Relaxed structures from a DFT study of Sc at the Σ5 (001) twist grain boundary in bcc Mo

They can include metastable forms and reference structures, such as a clean host or a free molecule. Learned potentials proposed many of the starting structures, and made any amorphous part.

A bicrystal and its third vector (Mo163Sc), relaxed in r2SCAN:
164
Lattice="9.9636 0 0.0053 0 9.9636 -0.0053 -1.9703 1.9703 26.2392" pbc="T T T"
Mo 2.546 2.244 0.389
Mo 6.416 4.726 0.389
Mo 7.529 7.225 0.392
Mo 1.435 9.71 0.386
Mo 3.64 0.344 1.724
Mo 0.344 1.648 1.723
Mo 8.62 5.327 1.724
Mo 5.328 6.626 1.726
Mo 7.365 2.421 1.923
Mo 4.48 3.486 1.948
Mo 1.597 4.551 1.917
Mo 2.385 7.405 1.917
Mo 9.463 8.466 1.945
Mo 6.58 9.531 1.916
Mo 8.489 0.493 3.415
Mo 5.458 1.496 3.413
Mo 2.487 2.452 3.398
Mo 9.466 3.485 3.411
Mo 6.481 4.517 3.398
Mo 3.507 5.476 3.415
Mo 0.476 6.477 3.407
Mo 7.468 7.432 3.402
Mo 4.484 8.465 3.404
Mo 1.499 9.499 3.39
Mo 3.489 0.489 4.941
Mo 0.494 1.505 4.933
Mo 8.471 5.47 4.947
Mo 5.477 6.484 4.94
Mo 7.468 2.49 4.984
Mo 4.486 3.486 5.002
Mo 1.499 4.481 4.99
Mo 2.488 7.47 4.982
Mo 9.466 8.466 4.998
Mo 6.48 9.461 4.987
Mo 2.492 2.489 6.546
Mo 9.465 3.486 6.548
Mo 6.473 4.486 6.542
Mo 0.496 6.474 6.549
Mo 4.486 8.465 6.542
Mo 1.492 9.466 6.532
Mo 8.472 0.492 6.551
Mo 5.479 1.492 6.553
Mo 3.489 5.476 6.559
Mo 7.474 7.469 6.552
Mo 0.501 1.491 8.082
Mo 7.479 2.492 8.109
Mo 8.466 5.485 8.108
Mo 5.475 6.472 8.106
Mo 2.493 7.473 8.11
Mo -0.492 8.461 8.14
Mo 6.479 9.469 8.147
Mo 3.484 10.459 8.084
Mo 4.486 3.475 8.157
Mo 1.495 4.491 8.153
Mo 5.483 1.492 9.687
Mo 2.504 2.531 9.692
Mo -0.477 3.474 9.682
Mo 6.46 4.487 9.685
Mo 3.479 5.447 9.714
Mo 0.493 6.471 9.695
Mo 7.484 7.509 9.71
Mo 4.507 8.455 9.678
Mo 1.48 9.465 9.677
Mo 8.464 10.427 9.68
Mo 0.488 1.53 11.109
Mo 3.469 10.43 11.109
Mo 7.56 2.569 11.182
Mo 8.367 5.388 11.192
Mo 5.492 6.478 11.17
Mo 2.595 7.508 11.183
Mo -0.401 8.329 11.325
Mo 4.65 3.339 11.376
Mo 1.344 4.624 11.382
Mo 6.338 9.599 11.374
Mo 2.438 2.705 12.723
Mo 3.564 5.206 12.734
Mo 7.416 7.699 12.743
Mo 8.48 10.216 12.708
Mo 6.406 4.888 13.127
Mo 4.506 8.074 13.05
Sc 1.407 9.844 13.115
Mo -0.358 2.977 13.182
Mo 6.735 2.037 13.504
Mo -0.74 5.89 13.49
Mo 1.781 6.953 13.525
Mo 4.229 10.873 13.509
Mo 6.149 9.785 14.849
Mo 4.87 3.117 14.866
Mo 1.159 4.814 14.857
Mo -0.108 8.034 14.905
Mo 6.915 6.84 15.048
Mo -0.929 11.031 15.047
Mo 1.993 1.942 15.125
Mo 8.004 3.965 15.068
Mo 4.094 6.033 15.06
Mo 3.057 8.925 15.126
Mo 6.974 1.953 16.523
Mo -0.929 5.957 16.526
Mo 1.991 6.937 16.55
Mo 5 7.96 16.548
Mo 7.997 8.93 16.539
Mo 4.057 10.941 16.543
Mo 0.019 2.981 16.551
Mo 3.019 3.956 16.551
Mo 6.013 4.932 16.555
Mo 1.029 9.917 16.552
Mo 5.002 2.959 18.085
Mo 7.999 3.948 18.135
Mo 1.032 4.953 18.084
Mo 4.019 5.951 18.132
Mo 7.012 6.939 18.133
Mo 0.024 7.945 18.091
Mo 6.018 9.932 18.078
Mo -0.964 10.93 18.12
Mo 2.022 1.957 18.152
Mo 3.018 8.938 18.153
Mo 7.003 1.962 19.676
Mo 0.028 2.959 19.689
Mo 3.018 3.952 19.687
Mo 6.013 4.946 19.699
Mo -0.968 5.947 19.683
Mo 2.019 6.945 19.684
Mo 5.013 7.939 19.687
Mo 8.001 8.933 19.686
Mo 1.029 9.929 19.698
Mo 4.016 10.929 19.689
Mo 5.013 2.959 21.239
Mo 1.024 4.954 21.243
Mo 0.029 7.939 21.238
Mo 6.008 9.936 21.241
Mo -0.967 10.925 21.248
Mo 2.016 1.962 21.3
Mo 8.011 3.95 21.295
Mo 4.017 5.942 21.257
Mo 6.997 6.944 21.294
Mo 3.031 8.931 21.297
Mo 7.002 1.98 22.821
Mo 0.028 2.957 22.833
Mo 3.023 3.931 22.827
Mo 6.044 4.954 22.842
Mo -1.005 5.942 22.833
Mo 2.02 6.962 22.821
Mo 5.012 7.94 22.831
Mo 8.004 8.913 22.829
Mo 1.062 9.935 22.839
Mo 3.979 10.924 22.837
Mo 5.013 2.953 24.295
Mo 1.094 5.053 24.315
Mo 3.948 5.838 24.319
Mo 0.029 7.936 24.292
Mo 6.077 10.034 24.313
Mo -1.032 10.822 24.314
Mo 1.872 2.111 24.516
Mo -1.813 3.804 24.504
Mo 6.854 7.091 24.516
Mo 3.173 8.783 24.507
Mo -1.21 6.002 25.844
Mo 1.272 9.871 25.845
Mo 3.773 10.984 25.847
Mo 6.251 4.888 25.853
Mo 6.578 2.046 26.234
Mo 3.422 3.886 26.236
Mo 1.595 7.029 26.233
Mo -1.558 8.869 26.231

A bicrystal and its third vector (Mo81Sc), relaxed in r2SCAN:
82
Lattice="4.9818 -4.9818 0.0079 4.9818 4.9818 0.0003 -1.9628 1.9641 26.2802" pbc="T T T"
Mo 8.544 0.089 0.006
Mo 5.4 1.912 0.002
Mo 1.436 -0.253 0.386
Mo 2.552 2.251 0.389
Mo 5.335 -3.335 1.732
Mo 3.637 0.35 1.728
Mo 6.584 -0.429 1.923
Mo 7.368 2.424 1.923
Mo 4.485 3.489 1.947
Mo 4.488 -1.494 3.41
Mo 1.503 -0.462 3.398
Mo 8.493 0.497 3.419
Mo 5.459 1.498 3.415
Mo 2.489 2.456 3.403
Mo 5.48 -3.473 4.942
Mo 3.492 0.493 4.945
Mo 2.489 -2.488 4.985
Mo 6.483 -0.498 4.994
Mo 4.486 3.49 5.001
Mo 4.485 -1.495 6.549
Mo 1.493 -0.494 6.541
Mo 2.494 2.491 6.55
Mo 8.473 0.497 6.56
Mo 5.48 1.495 6.557
Mo 2.497 -2.486 8.113
Mo 3.487 0.504 8.094
Mo 0.5 1.49 8.093
Mo 4.489 3.481 8.148
Mo 6.482 -0.49 8.157
Mo 4.509 -1.514 9.686
Mo 1.484 -0.497 9.689
Mo 8.462 0.471 9.705
Mo 5.481 1.492 9.701
Mo 2.511 2.529 9.701
Mo 3.474 0.444 11.136
Mo 0.496 1.537 11.13
Mo 2.584 -2.444 11.196
Mo 4.587 3.362 11.33
Mo 6.341 -0.371 11.39
Mo 3.501 5.206 12.742
Mo 2.438 2.685 12.75
Mo 4.548 -1.98 13.146
Sc 1.409 -0.132 13.143
Mo 4.225 0.898 13.534
Mo 6.748 1.96 13.541
Mo 6.151 -0.178 14.896
Mo 4.905 3.046 14.956
Mo -0.902 1.044 15.089
Mo 1.986 1.934 15.149
Mo 3.079 -1.044 15.154
Mo 5.009 -2.013 16.599
Mo 1.045 -0.056 16.596
Mo 4.07 0.97 16.584
Mo 6.995 1.94 16.581
Mo 3.033 3.94 16.583
Mo 6.034 -0.04 18.129
Mo 5.023 2.949 18.138
Mo 3.032 -1.04 18.193
Mo -0.944 0.957 18.172
Mo 2.046 1.947 18.191
Mo 1.048 -0.048 19.744
Mo 4.032 0.954 19.735
Mo 7.02 1.951 19.725
Mo 0.047 2.945 19.728
Mo 3.037 3.939 19.728
Mo 3.05 -1.043 21.344
Mo 6.026 -0.039 21.291
Mo -0.946 0.949 21.299
Mo 2.035 1.952 21.341
Mo 5.031 2.946 21.284
Mo 1.08 -0.037 22.888
Mo 3.998 0.949 22.883
Mo 7.021 1.971 22.865
Mo 0.047 2.947 22.873
Mo 3.039 3.919 22.87
Mo 5.03 2.944 24.337
Mo 6.095 0.063 24.362
Mo 3.965 5.826 24.363
Mo 3.192 -1.192 24.555
Mo 1.89 2.1 24.558
Mo 1.291 -0.103 25.897
Mo 3.79 1.011 25.893
